Q: What does r2SCAN+rVV10//rev-vdW-DF2 give for the reaction MoH(EtCp)2* → Mo(EtCp)2* + H* on Mo(110) (remark: this method puts whole depositions too far uphill)?
A: The reaction energy (each species adsorbed separately) is -0.26 eV.

Task: estimate the rev-vdW-DF2 result for one Sn atom filling a monovacancy 2.3 Å beneath the Pt(111) surface.
Answer: height of Sn above the clean surface's top atoms -2.15 Å, displacement of Sn from the lattice site 0.16 Å, distance from Sn to the nearest Pt 2.77 Å, Bader charge of Sn 1.23 e and largest displacement of a host atom 0.10 Å

Task: estimate the ωB97X-D3(BJ) result for gaseous GaHEt⁺ (singlet, cation of: ethylhydridogallium).
Answer: Ga-H distance (center to ligand) 1.529 Å, Ga-C distance (center to ligand) 1.916 Å and C-Ga-H angle 179 degrees

Q: What does transition-state theory on rev-vdW-DF2//r2SCAN+rVV10 give for the reaction N-H* + MoO2Cl2 → N-MoO2Cl* + HCl at a full inhibitor layer of hexafluoroacetylacetone (enol) (bound by Hhfac + NH2* → C5HO2F6* + NH3; 1.7 per nm²), less one molecule per cell, on non-crystalline Si3N4 with 4.3 surface NH2 and 4.3 surface NH per square nanometer (1.16 nm² cell, gas at 10 Pa) (remark: not checked against measurements; from a constrained structure, not a true saddle; its edge-sharing tetrahedra may be unusually reactive; one patch of a glass that a learned potential made; the slab has a lower form; with estimated vibrations)?
A: The Arrhenius activation energy of the reaction from the adsorbed state (400 °C) is 1.05 eV, the log10 of the rate constant of the reaction from the adsorbed state in s⁻¹ (400 °C) is 5.4 and the log10 of the reaction probability per collision (400 °C) is -5.6.

Q: What does ωB97M-V//ωB97X-D3(BJ) give for the electron-impact fragmentation of ReO3Cl gas into the cation ReO2Cl⁺ and the atomic anion O⁻ (remark: not checked against measurements)?
A: The thermochemical threshold energy at 0 K is 14.13 eV.

Task: estimate the hybrid DFT (HSE06) result for hydrogen interstitial close to the amorphous Al2O3/amorphous InGaZnO4 interface (0.1 Å into the amorphous Al2O3 from interface 2, bonded to 1 O at charge +1, bonded to 1 Ga at charge -1) (remark: one site in one model; one charge is only metastable; the H stays a proton, with its electrons on the stack's own atoms; this method missed its lab check).
Answer: transition level above valence band of amorphous InGaZnO4 (0/-1) 2.78 eV, transition level below conduction band of amorphous InGaZnO4 (0/-1) -0.15 eV, transition level above valence band of amorphous Al2O3 (0/-1) 2.64 eV and transition level below conduction band of amorphous Al2O3 (0/-1) 2.80 eV

Task: estimate the transition-state theory on r2SCAN+rVV10 result for the reaction Si-O + H2 → Si-H + H-O of one molecule with one Si-O bond in amorphous SiOCN network in which 11% of the atoms are hydrogen (simulation cell Si40O40N18C10H14) (at one 1.62 Å bond picked as typical, with the attacked Si bonded to 3 O and 1 N, and the leaving O to 2 Si at an angle of 120° to the bond) (remark: not checked against measurements; the glass is a bond-switching model; may be several orders of magnitude too high; the attacked bond doesn't fully break; no tunnelling or back reaction).
Answer: log10 of the rate constant in s⁻¹ (once the molecule is beside the bond, 25 °C) -38.3 and log10 of the rate per bond in s⁻¹ (in equilibrium with the gas at 1 bar, 25 °C) -41.8

Q: What does HISS give for fluorine substituting for oxygen in amorphous Ga2O3 (at an O site originally bonded to Ga at 1.82 Å, Ga at 1.87 Å, Ga at 2.16 Å) (remark: a learned potential made the glass; not checked against measurements; one site in one model)?
A: The reaction energy of filling the O vacancy (negative if favourable) (from ½F2, charge 0 when empty and +1 when filled, Fermi level at the conduction band minimum) is -3.74 eV and the reaction energy of filling the O vacancy (negative if favourable) (from ½F2, charge +2 when empty and +1 when filled, Fermi level at the conduction band minimum) is -5.72 eV.

Task: estimate the DFT (r2SCAN) result for the (103)[010] symmetric tilt GB of C11b MoSi2 with an interstitial H solute (one solute atom per 0.99 nm²) (remark: not checked against measurements).
Answer: Rice-Wang change in the work of separation per solute atom (negative if embrittling) (solute at its most stable site on either fracture surface) -1.39 eV, change in the work of separation per area (solute at its most stable site on either fracture surface) -0.22 J/m² and free-surface segregation energy from an interstitial site in bulk MoSi2 (negative if bound) (solute at its most stable site on either fracture surface) -1.39 eV

Q: What does DFT (r2SCAN) give for an In atom (bonded to 5 O; 2.60 Å from the defect) at interstitial H (charge -1; as a hydroxyl; nearest metals Ga at 2.4 Å, Ga at 2.4 Å, In at 2.6 Å, In at 2.6 Å and Ga at 3.0 Å) in amorphous In-Ga-Zn oxide (In:Ga:Zn = 1:3:2) (remark: such values missed their lab check, which had only other elements; a learned potential made the glass; it may ionize in a larger cell; metals trap two of the electrons, and in HSE06 such forms are almost never as stable as charge +1)?
A: The quadrupole coupling C_Q of ¹¹⁵In is 164 MHz and the field-gradient asymmetry η is 0.22.

Q: What does DFT-PBEsol give for polar orthorhombic (space group No. 29) HfO2 with Zr on 50% of cation sites, the dopants arranged to fill adjacent cation planes normal to c in turn (stress-free, Hf16Zr16O64 cell) (remark: not checked against measurements)?
A: The Hill bulk modulus is 215 GPa and the Hill shear modulus is 109 GPa.

Q: What does transition-state theory on rev-vdW-DF2//r2SCAN+rVV10 give for the reaction O-[C4H12NSi]* + HfCl4 → O-HfCl3* + [C4H12NSi]Cl* at a full inhibitor layer of bis(dimethylamino)dimethylsilane (bound by SiMe2(NMe2)2 + H* → SiC4H12N* + C2H7N; 2.0 per nm²) on non-crystalline TiO2 with 4.1 surface OH groups per square nanometer (1.46 nm² cell, gas at 10 Pa) (remark: not checked against measurements; one patch of a glass that a learned potential made; with estimated vibrations)?
A: The log10 of the rate constant of the reaction from the adsorbed state in s⁻¹ (250 °C) is 3.9.

Task: estimate the optB88-vdW//rev-vdW-DF2 result for the surface reaction Ru(cyclo[C(CH2)CHCHCHCH])_ads → Ru_ads + cyclo[C(CH2)CHCHCHCH]_ads on Ru(0001) (remark: this method puts whole depositions too far uphill).
Answer: reaction energy (each species adsorbed separately) -0.52 eV

Q: What does r2SCAN+rVV10 give for the reaction CoCp2 → C10H9Co* + H* (by C-H scission; CoCp2 = bis(cyclopentadienyl)cobalt) at a full inhibitor layer of acetylacetone (enol) (bound by Hacac → C5H7O2* + ½ H2; 2.7 per nm²) on bare Co(0001) (1.47 nm² cell) (remark: not checked against measurements; the inhibitors move aside, over an unknown barrier)?
A: The transition-state energy (relative to the separated reactants) is 2.26 eV, the activation barrier (from the adsorbed state) is 2.89 eV and the shift of the transition-state energy by the inhibitor (inhibited less uninhibited surface, each at its best site) is 3.26 eV.

Task: estimate the r2SCAN-D4/SMD//B3LYP-D4 result for the aqueous reaction HF + GeH2F(SiH3) → GeHF2(SiH3) + H2 (undissociated molecules at 1 mol/L in pure water, no explicit solvent) (remark: checked against only a few measurements; the continuum hydrates HF too weakly).
Answer: Gibbs energy of reaction at 25 °C -51.0 kJ/mol

Q: What does optB88-vdW//rev-vdW-DF2 give for an overlayer of CHC on Si-terminated C54-phase TiSi2(111) (1.36 nm² cell) (remark: not checked against measurements; the surface itself rearranges)?
A: The mean formation energy per adsorbate (4.4 per nm², against CH4(g) and H2(g)) is 2.89 eV, the mean formation energy per adsorbate (5.9 per nm², against CH4(g) and H2(g)) is 2.88 eV, the mean formation energy per adsorbate (7.3 per nm², against CH4(g) and H2(g)) is 2.98 eV, the mean formation energy per adsorbate (8.8 per nm², against CH4(g) and H2(g)) is 3.09 eV and the mean formation energy per adsorbate (11.7 per nm², against CH4(g) and H2(g)) is 3.25 eV.